DFT results

Calculations on Al lattice sites left vacant at random in YAl2 [Fd-3m, No. 227] (5.9 per 100 lattice sites, or 9% of the Al sites) with r²SCAN on PBEsol geometries yield a rough share of the projected density of states at the Fermi level (on Y) of 85 % and a rough share of the projected density of states at the Fermi level (on Al) of 15 %.
With r²SCAN on PBEsol geometries, we obtain for randomly placed P atoms on Ir sites in Ir [Fm-3m] (2.9 per 100 lattice sites) a rough share of the projected density of states at the Fermi level (on Ir) of 99 % and a rough share of the projected density of states at the Fermi level (on P) of 1 %.
Calculations on anti-site disordering in MoSi2 [I4/mmm, No. 139] (long-range order parameter 0.90, where 1 is ordered and 0 random) with r²SCAN on PBEsol geometries (remark: run without spin, though such a defect may be magnetic) yield a rough share of the projected density of states at the Fermi level (on Mo) of 79 % and a rough share of the projected density of states at the Fermi level (on Si) of 21 %.
Calculations on random substitution of nickel by aluminum in Al3Ni2 [P-3m1, No. 164] (3.0 per 100 lattice sites, or 8% of the Ni sites) with r²SCAN on PBEsol geometries yield a rough share of the projected density of states at the Fermi level (on Al) of 17 % and a rough share of the projected density of states at the Fermi level (on Ni) of 83 %.
With r²SCAN on PBEsol geometries, we obtain for Pt lattice sites left vacant at random in PtSi [Pnma, No. 62] (12.0 per 100 lattice sites, or 24% of the Pt sites) (remark: the perfect host distorts too; a cell changed shape, which a film might not allow) a rough share of the projected density of states at the Fermi level (on Si) of 32 % and a rough share of the projected density of states at the Fermi level (on Pt) of 68 %.
With r²SCAN on PBEsol geometries, we obtain for randomly placed Sc vacancies in Al3Sc [Pm-3m] (5.8 per 100 lattice sites, or 23% of the Sc sites) a rough share of the projected density of states at the Fermi level (on Sc) of 64 % and a rough share of the projected density of states at the Fermi level (on Al) of 36 %.
With r²SCAN on PBEsol geometries, we obtain for C atoms dispersed at random in the lattice interstices of NiSi [Pnma, No. 62] (3.1 per 100 lattice sites, begun on the site that a DFT search chose) (remark: the interstitials may not be on their most stable site) a rough share of the projected density of states at the Fermi level (on Ni) of 81 %, a rough share of the projected density of states at the Fermi level (on Si) of 17 % and a rough share of the projected density of states at the Fermi level (on C) of 2 %.
With r²SCAN on PBEsol geometries, we obtain for Hf lattice sites left vacant at random in HfN [Fm-3m, No. 225] (5.8 per 100 lattice sites, or 12% of the Hf sites) a rough share of the projected density of states at the Fermi level (on Hf) of 82 % and a rough share of the projected density of states at the Fermi level (on N) of 18 %.
Calculations on random substitution of nitrogen by carbon in TaN [P-6m2, No. 187] (5.9 per 100 lattice sites, or 12% of the N sites) with r²SCAN on PBEsol geometries yield a rough share of the projected density of states at the Fermi level (on Ta) of 94 %, a rough share of the projected density of states at the Fermi level (on N) of 5 % and a rough share of the projected density of states at the Fermi level (on C) of 1 %.
Calculations on anti-site disordering in AlAu [P21/m, No. 11] (long-range order parameter 0.00, where 1 is ordered and 0 random) with r²SCAN on PBEsol geometries (remark: the perfect host distorts too; the lattice partly rebuilt itself on relaxing; a cell changed shape, which a film might not allow; not fully relaxed) yield a rough share of the projected density of states at the Fermi level (on Al) of 26 % and a rough share of the projected density of states at the Fermi level (on Au) of 74 %.
Calculations on structurally amorphous Ti36W54N10 (melt-quenched) with r²SCAN on PBEsol geometries (remark: its elements have begun to separate, so it may depend on the cell's size; a learned potential made the glass) yield a rough share of the projected density of states at the Fermi level (on Ti) of 43 %, a rough share of the projected density of states at the Fermi level (on W) of 56 % and a rough share of the projected density of states at the Fermi level (on N) of 1 %.
Calculations on randomly placed interstitial B atoms in Mo [Im-3m] (12.0 per 100 lattice sites) with r²SCAN on PBEsol geometries yield a rough share of the projected density of states at the Fermi level (on Mo) of 99 % and a rough share of the projected density of states at the Fermi level (on B) of 1 %.